Task: estimate the r2SCAN result for SnHfSe (P4/nmm, #129).
Answer: density 9.60 g cm⁻³, E_compound − E_competing phases 129 meV/atom, energy of cohesion 4.83 eV atom⁻¹ and N(E_F) 0.17 per eV per atom

Task: estimate the r2SCAN result for Ga2AgPr (R-3m, #166).
Answer: density 7.88 g cm⁻³, E_compound − E_competing phases 132 meV/atom and N(E_F) 0.50 per eV per atom

Task: estimate the r2SCAN result for Al4PtDy2Si2 (I4/mmm, #139).
Answer: density 6.74 g cm⁻³, E_compound − E_competing phases 11 meV/atom and N(E_F) 0.31 per eV per atom

Task: estimate the r2SCAN result for Pb2TeO5 (C2/c, #15).
Answer: density 8.71 g cm⁻³, E_compound − E_competing phases -31 meV/atom and energy of cohesion 4.01 eV atom⁻¹
Measurements on it find a density of 8.806 g/cm³ (ottoite, calculated from X-ray cell).

Q: What does r2SCAN give for RuCdTe4 (P2/m, #10)?
A: The density is 7.10 g cm⁻³, the E_compound − E_competing phases is 215 meV/atom, the energy of cohesion is 2.91 eV atom⁻¹ and the N(E_F) is 0.61 per eV per atom.

Task: estimate the r2SCAN result for MnWTa4 (P4/mmm, #123).
Answer: density 16.27 g cm⁻³, E_compound − E_competing phases 29 meV/atom, energy of cohesion 7.23 eV atom⁻¹ and N(E_F) 0.66 per eV per atom

Q: What does r2SCAN give for perovskite GaHoO3?
A: The density is 8.62 g cm⁻³ and the E_compound − E_competing phases is 27 meV/atom.

Task: estimate the r2SCAN+rVV10 result for CdTl2Cl8 (C2/m, #12).
Answer: density 4.50 g cm⁻³, E_compound − E_competing phases 15 meV/atom and energy of cohesion 2.56 eV atom⁻¹

Q: What does r2SCAN give for Al8Ti24C31F (P4/mmm, #123) (nonmagnetic calculation)?
A: The density is 4.53 g cm⁻³, the energy of cohesion is 6.56 eV atom⁻¹ and the N(E_F) is 0.271 per eV per atom.

Task: estimate the r2SCAN+rVV10 result for Sc6Pt5 (Immm).
Answer: density 10.09 g cm⁻³, E_compound − E_competing phases 26 meV/atom, energy of cohesion 6.28 eV atom⁻¹ and N(E_F) 0.52 per eV per atom

Q: What does r2SCAN give for Ag5Ca2 (Ibam, #72)?
A: The density is 6.77 g cm⁻³, the E_compound − E_competing phases is 44 meV/atom, the energy of cohesion is 2.86 eV atom⁻¹ and the N(E_F) is 0.38 per eV per atom.

Q: What does r2SCAN+U give for Ni3ZnY8F32 (C2/m, #12)?
A: The density is 4.52 g cm⁻³ and the E_compound − E_competing phases is 49 meV/atom.

Q: What does r2SCAN give for chromium aluminum carbide MAX phase (P63/mmc, #194)?
A: The density is 5.27 g cm⁻³, the E_compound − E_competing phases is -7 meV/atom, the energy of cohesion is 4.68 eV atom⁻¹ and the N(E_F) is 0.44 per eV per atom.
Measurements on it find a density of 5.24 g/cm³ (211 MAX phase).

Q: What does r2SCAN give for InCo16Si15 (Fm-3m, #225)?
A: The density is 7.09 g cm⁻³, the E_compound − E_competing phases is 174 meV/atom, the energy of cohesion is 4.90 eV atom⁻¹ and the N(E_F) is 0.17 per eV per atom.

Task: estimate the r2SCAN result for GaHg2AgS4 (I-4, #82).
Answer: density 6.19 g cm⁻³, E_compound − E_competing phases 24 meV/atom and energy of cohesion 2.72 eV atom⁻¹

Task: estimate the optB86b-vdW result for InBi3S6 (R3m, #160).
Answer: density 6.17 g cm⁻³ and E_compound − E_competing phases 28 meV/atom